- B6NP5 (Pmm2): HSE06 calculated direct gap E_g,dir 1.745 eV